Calculated properties

With HSE06 ΔSCF on r2SCAN geometries, we obtain for the Os_Zn defect in ZnO (charge +2, atom: O with 1 Os at 1.91 Å and 3 Zn at 2.06 to 2.11 Å, 1.9 Å from the defect) (remark: such values missed their lab check) a ΔEB(O 1s) relative to the perfect crystal of 1.82 eV.

Calculations on interstitial O in non-crystalline Ga2O3 (peroxide dumbbell when relaxed at charge 0, O–Ga bonds of 1.93/2.05 Å at one end and 1.85/2.02 Å at the other, εF at CBM, vs. ½O2) with r²SCAN (remark: a learned potential made the glass; not checked against measurements, and a related check on crystals missed; one site in one model) yield a defect formation energy E^f[X^q] for q = 0 of 1.09 eV and a defect formation energy E^f[X^q] for q = -2 of -2.07 eV.

With rev-vdW-DF2//r2SCAN+rVV10, we obtain for the reaction [C5H9O2]* + MoO2Cl2 → Cl* + [C5H9O2]MoO2Cl at a full inhibitor layer of pivalic acid (bound by tBuCOOH + NH2* → C5H9O2* + NH3; 3.4 per nm²) on amorphous Si3N4 with 4.3 NH2 and 4.3 NH per nm² (1.16 nm² cell) (remark: not checked against measurements; a higher saddle may lie on the way; an unconfirmed saddle; its edge-sharing tetrahedra may be unusually reactive; one patch of a glass that a learned potential made; the slab has a lower form) an energy of the transition state with respect to the separated reactants of 1.99 eV and a transition-state energy relative to the adsorbed state of 2.27 eV.

Calculations on monoclinic (P21/c) HfO2 with Sr on 3.12% of the cation sites and compensating vacancies on 1.56% of the O sites (clamped to the polar phase's (001) plane at 0% biaxial strain, in its own lowest orientation, one quasi-random Hf31SrO63 cell) with r²SCAN (remark: not checked against measurements) yield a shortest lattice parameter of the pseudocubic cell of 5.035 Å, an intermediate axis length of the pseudocubic unit cell of 5.259 Å and a max(apc, bpc, cpc) of 5.290 Å.

Calculations on SiOH on tetragonal MoSi2(112) with Si termination with rev-vdW-DF2 (remark: this method missed its lab check; the surface itself rearranges) yield an E_form (ref. H2O(g), SiH4(g), H2(g)) of -0.97 eV.

Calculations on the reaction 1/2 O2(g) → O(surface) on bare Cu(100) following oxygen adsorption, 15.8 × 10¹⁴ cm⁻² O added (surface area of 1.01 nm² per cell) with r2SCAN+rVV10 (remark: this method missed its lab check; a rebuilt layer, which a real surface needn't reach; r2SCAN+rVV10's magnetism here may be an artefact) yield a coverage-averaged reaction energy, 0 → this coverage of -1.60 eV and a ΔEr averaged over the coverage interval starting at 11.8 nm⁻² and ending at this coverage of -1.20 eV.

With transition-state theory on rev-vdW-DF2//r2SCAN+rVV10, we obtain for bis(ethylbenzene)molybdenum adsorbed on a full inhibitor layer of aniline (bound by aniline → C6H6N* + ½ H2; 2.6 per nm²), less one molecule per cell, on bare molybdenum(110) (A = 1.54 nm² per cell) (remark: not checked against measurements; a structure isn't fully relaxed; with estimated vibrations) an Arrhenius E_des for intact molecular desorption at 250 °C of 1.44 eV, a common logarithm of k_des in s⁻¹ for the molecularly adsorbed species leaving intact at 150 °C of 1.9, a common logarithm of k_des in s⁻¹ for the molecularly adsorbed species leaving intact at 250 °C of 5.2 and a common logarithm of k_des in s⁻¹ for the molecularly adsorbed species leaving intact at 350 °C of 7.4.

Calculations on the O_C defect in diamond (C) with DD-RSH-CAM yield a no-phonon line energy for electron trapping by the defect in charge state +1 of 3.41 eV, a relaxation energy E_rel (electron capture, initial charge +1) of 0.88 eV, an average phonon energy for electron capture in charge state +1 of 37 meV, a Huang–Rhys factor (lower bound) for electron capture in the +1 charge state of 24.1, a classical energy barrier to non-radiative electron capture by the defect in charge state +1 of 1.81 eV and a free-to-bound emission peak (radiative electron capture, initial q = +1) of 2.53 eV.

Calculations on YMgCu4 in F-43m with PBEsol (remark: not checked against measurements) yield a ballistic-limit conductance per cross-sectional area, current crossing the (001) plane of 0.547 ×10¹⁵ S/m², a ballistic-limit conductance per cross-sectional area, current crossing the (110) plane of 0.601 ×10¹⁵ S/m², a ballistic-limit conductance per cross-sectional area, current crossing the (111) plane of 0.596 ×10¹⁵ S/m² and an orientation-averaged ballistic conductance per unit area of 0.585 ×10¹⁵ S/m².

Calculations on C trapped at a vacancy of Ti in TiSi in Pnma with r2SCAN+rVV10 on rescaled r2SCAN geometries (remark: not checked against measurements) yield a log₁₀(N_vac/N_host) for a trapped C fraction of 0.5 at T = 100 °C of -6.7, a log₁₀(N_vac/N_host) for a trapped C fraction of 0.5 at T = 400 °C of -3.7 and a log₁₀(N_vac/N_host) for a trapped C fraction of 0.5 at T = 800 °C of -2.3.

With r2SCAN+rVV10, we obtain for a short-circuited RhAl(001)/Al0.67Sc0.33N(0001)/RhAl(001) capacitor with a wurtzite film and Rh-terminated electrodes (8 cation planes thick, ordered alloy with zigzag chains of the rarer cation, CsCl-type RhAl strained to fit the film, abrupt single-domain model, planes counted from the interface that the polarization points away from) (remark: not checked against measurements; the electrode is strained by up to 5.3%) a mean net Bader charge on the cations of cation layer 7 of 2.22 e and a mean net Bader charge on the cations of cation layer 8 of 2.14 e.

With LAK with a full core hole on r2SCAN geometries, we obtain for an O atom (neighbours Zn at 1.91 Å (which has 4 O), In at 2.09 Å (5 O), In at 2.18 Å (6 O), In at 2.27 Å (6 O)) in amorphous InGaZnO4 (a-InGaZnO4) (defect-free quenched configuration #4, spectral broadening 1 eV, measured ZnO peak used as the energy calibration standard) (remark: such values missed their lab check; a learned potential made the glass) an oxygen K-edge XAS onset (0.25 Mb cross-section threshold) of 532.05 eV, a centroid energy of the O K-edge absorption spectrum between 528 and 548 eV of 538.41 eV, an energy of the 1st of 3 peaks in the oxygen K-edge X-ray absorption spectrum of 534.0 eV, a position of the 2nd of 3 oxygen K-edge absorption peaks of 537.2 eV and an E_peak (O K-edge absorption, peak 3 of 3) of 539.6 eV.

With CCSD(T)//ωB97X-D3(BJ), we obtain for the polar dissociation of an isolated CHClBrI molecule to CHClBr⁺ and I⁻ by electron impact (remark: not checked against measurements) an Eth (thermochemical, 0 K) of 7.11 eV.

With HSE06, we obtain for polar orthorhombic (Pca21) HfO2 with C on 6.25% of the cation sites (σ = 0, single SQS configuration, Hf30C2O64) (remark: not checked against measurements) a computed energy band gap (counting any defect levels) of 5.70 eV.

Calculations on W(CH3)6 on tetragonal WSi2(112) with Si termination with optB88-vdW//rev-vdW-DF2 (remark: the same calculation in rev-vdW-DF2 missed its lab check) yield a binding energy to the surface (negative if bound) of -0.73 eV and a formation energy w.r.t. W(s) + CH4(g) + H2(g) of 6.27 eV.

With PBE0-D4//rev-vdW-DF2, we obtain for gaseous Zn2(C6H14NO)2(Et)2 in the saturated vapor over solid Zn2(C6H14NO)2(Et)2 (C6H14NO has SMILES CC([O-])CCN(C)C) (molecular crystal, space group P-1, 2 formula units per primitive cell) (remark: the same calculation in rev-vdW-DF2 missed its lab check on differences between like compounds; melting and decomposition are ignored; this method overstates metal-organics' vapor pressures, on average over tenfold; the volume may be wrong, to judge by measurements) an equilibrium mole fraction at the temperature corresponding to a vapor pressure of 1 mmHg of 1.

Calculations on CaAuCd in Pnma (crystal structure from r2SCAN, cell edges b, a, c in order of increasing length) with LAK yield a resistivity–mean free path product for transport along a, constant-λ approximation of 19.4 ×10⁻¹⁶ Ω m², a (ρ₀λ)_b, constant mean free path of 14.2 ×10⁻¹⁶ Ω m², a ρλ along the c axis at constant λ of 18.1 ×10⁻¹⁶ Ω m² and a ρλ (constant λ, from direction-averaged σ) of 16.9 ×10⁻¹⁶ Ω m².

With transition-state theory on r2SCAN+rVV10, we obtain for the reaction O-H* + HfCl4 → O-HfCl3* + HCl on a-WO3 with 4.1 OH/nm² (W native oxide model) (A = 1.46 nm², P = 10 Pa) (remark: this method missed its lab check on sticking probabilities; one patch of a glass that a learned potential made) a common logarithm of the net per-site reaction rate in s⁻¹ at 150 °C, competition from other reactions ignored of 4.2, a common logarithm of the net per-site reaction rate in s⁻¹ at 250 °C, competition from other reactions ignored of 4.1, a common logarithm of the net per-site reaction rate in s⁻¹ at 350 °C, competition from other reactions ignored of 4.1 and a common logarithm of the net per-site reaction rate in s⁻¹ at 450 °C, competition from other reactions ignored of 4.0.

With harmonic transition-state theory on r2SCAN+rVV10//rev-vdW-DF2, we obtain for the elementary step Ti(CH3CH(CH2)CH3)Br3* → TiBr3* + CH3CH(CH2)CH3* over γ-TiAl(110) with Al termination (remark: the same calculation in rev-vdW-DF2 missed its lab check on barriers; the slab's lower magnetic state isn't used) a log10 of the forward rate constant in s⁻¹ at 200 °C of 8.1, a log10 of the forward rate constant in s⁻¹ at 300 °C of 8.9 and a log10 of the forward rate constant in s⁻¹ at 400 °C of 9.5.

Calculations on a Zn atom (neighbours O at 1.86, 1.94 and 1.95 Å; nearest metal Ga at 3.13 Å; 2.93 Å from the defect) at interstitial H (charge +1; as a hydroxyl; nearest metals Ga at 2.5 Å, Ga at 2.5 Å, Zn at 2.6 Å, Zn at 2.9 Å and Ga at 3.1 Å) in amorphous Ga-Zn oxide (Ga:Zn = 5:1) with r²SCAN (remark: not checked against measurements; a learned potential made the glass; without the cell's charged background, about 0.2 eV higher per unit of positive charge; with the core hole its sign may differ) yield an initial-state contribution to the Zn 1s binding energy shift from the average over Zn atoms in the defect-free film of 1.02 eV and an initial-state ΔBE(Zn 1s) vs. the same atom without the defect of 0.86 eV.

With r2SCAN on HSE06 geometries, we obtain for the N_O defect in rutile SnO2 (charge +1, spin 1, about Cs symmetry, nucleus: N with 3 Sn at 2.14 to 2.43 Å, part of the defect and with the most spin) (remark: this charge is never the stable one; in a test radical the isotropic part was over 25% off the all-electron value) a ¹⁴N Fermi contact hyperfine constant of 42.8 MHz and a ¹⁴N dipolar HFCC A_dip (A∥ = A_iso + 2A_dip) of -19.0 MHz.

Calculations on the aqueous reaction Si(CH3)3(OSi(CH3)3) + H2O → Si(OH)(CH3)3 + Si(OH)(CH3)3 (in pure water, 1 M undissociated molecules, continuum solvation only) with DLPNO-CCSD(T)/CBS//B3LYP-D4 plus ωB97M-V/SMD solvation (remark: checked against only a few measurements) yield a ΔG at 25 °C of 7.3 kJ mol⁻¹.

With r2SCAN ΔSCF on r2SCAN+rVV10 geometries, we obtain for a surface Zr atom (bonded to 6 O, and to Cl of the adsorbate; 1.4 Å below the adsorbate-free surface's top heavy atom; one of 4 alike) beside the adsorbed product of the step HfCl3* → HfCl2* + Cl* (earlier: HfCl4 dissociates at its bond to Cl) on pristine monoclinic ZrO2(-111) (0.75 nm⁻² coverage) (remark: its lab check passed, but had no case like this; the product may have lower forms; less sure for a transition metal in a compound) a XPS chemical shift of Zr 3d5/2 from the substrate component of 0.18 eV, an initial-state component of the Zr 3d5/2 binding energy shift with respect to the substrate line of 0.17 eV and a Zr 3d5/2 XPS shift due to final-state effects, measured from the substrate's own peak of 0.01 eV.

With r2SCAN+rVV10, we obtain for ScCp3 adsorbed on α-cristobalite SiO2(101) with 4.9 single silanols per nm² (0.61 intact molecules per nm²) (remark: this method missed its lab check; partly dissociated, with a bond stretched by over 18%) a ΔE_ads (negative means binding) of -1.23 eV.

Calculations on the reaction S(surface) + 1/2 Cl2(g) → Cl(surface) + 1/2 S2(g) on monolayer MoS2 with 2.9 S per nm² replaced by Cl (surface area of 1.40 nm² per cell) with rev-vdW-DF2//r2SCAN+rVV10 (remark: not checked against measurements) yield a coverage-averaged reaction energy, 0 → this coverage of 1.64 eV.

Calculations on an antiparallel bilayer of ZrSe2 in AbC CbA stacking (under a vertical pressure of 2 GPa, sites lettered from the bottom, anions in capitals) with rev-vdW-DF2 (remark: not checked against measurements; sensitive to the choice of valence shells) yield an energy (enthalpy) change on going from AbC AcB to this stacking of 140.92 meV per unit cell and a vertical separation between the closest atomic planes of neighboring layers of 3.312 Å.

Calculations on Ni in bcc W (at the Σ7 (321)[-111] STGB) (substitutional at W site, 1.06 solute atoms/nm²) with PBEsol + Landauer transport (remark: the same calculation in r2SCAN missed its lab check on pure metals' clean boundaries; may not be converged) yield an excess specific resistance relative to the clean boundary of 0.1 fΩ m², a Sharvin-corrected specific resistance of 1.21 fΩ m², a mean reflection coefficient for electrons of 52.4 % and an areal Landauer conductance of 0.4348 ×10¹⁵ S/m².

With transition-state theory on HSE06-D3(BJ)//r2SCAN+rVV10, we obtain for the reaction AsH3(g) + CH3* → AsH2* + CH4(g) (exchange with a surface group; the molecule's H atom bonds to the surface group's C atom, and the rest of the molecule stays on the surface) at a surface Al atom on otherwise clean AlAs(110) (a neighbouring As bears H, 1.36 nm² cell) (remark: not checked against measurements; the barrier may be largely the molecule's release from another site) a log10 of the reaction rate per free site in s⁻¹ from the gas at 1 Torr and 400 °C of -3.3, a log10 of the reaction rate per free site in s⁻¹ from the gas at 1 Torr and 550 °C of -2.3, a log10 of the reaction rate per free site in s⁻¹ from the gas at 1 Torr and 700 °C of -1.6, a log10[k(400 °C)/s⁻¹], starting from the adsorbed state of -0.8, a log10[k(550 °C)/s⁻¹], starting from the adsorbed state of 1.5 and a log10[k(700 °C)/s⁻¹], starting from the adsorbed state of 3.1.

With rev-vdW-DF2, we obtain for the SF6/TiN(100) adsorption system with a bare substrate (coverage 0.86 per nm², reacted: split into SF2 (unbound) and 4 × F (on Ti), 4 S-F bonds opened) a d_min(F_ads-Ti_surf) of 1.80 Å.

Calculations on the reaction RuF3(NH2)(g) + e⁻ → RuF3⁻(g) + NH2⁺(g) + e⁻ with PBE0-D3(BJ)//ωB97X-D3(BJ) (remark: not checked against measurements; a ground state's spin is unsure) yield an Eth (thermochemical, 0 K) of 10.80 eV.

With r2SCAN+rVV10, we obtain for cation–anion codoped Pca2₁ Hf0.5Zr0.5O2 (Ta on 6.25% of cation sites, N on 3.12% of anion sites) (stress-free, one Hf15Zr15Ta2O62N2 SQS, homogeneous ferroelectric reversal, oxygen shifting across the cation planes via the Pbcm phase) an average displacement of the anions with respect to the cations of 0.692 Å and an effective charge per anion over the polarisation reversal path of -2.03 e.

With r²SCAN, we obtain for an O atom (bonded to 1 In and 2 Ga; 2.69 Å from the defect) at an O vacancy (charge 0; the missing O was bonded to 1 In, 2 Ga and 1 Zn; nearest metals Ga at 1.6 Å, In at 1.6 Å, Zn at 1.9 Å, Ga at 3.2 Å and Ga at 3.2 Å) in a-In–Ga–Zn–O with cation ratio In:Ga:Zn = 1:2:1 (remark: not checked against measurements; a learned potential made the glass; includes a lasting rearrangement of the glass; with the core hole its sign may differ) an initial-state contribution to the O 1s binding energy shift from the average over O atoms in the defect-free film of 0.12 eV and an initial-state ΔBE(O 1s) vs. the same atom without the defect of 0.25 eV.